{"formula": "Li2SrNpF8", "sg": "C2", "xc": "r2SCAN meta-GGA", "elastic constant C46 [GPa]": 1.7}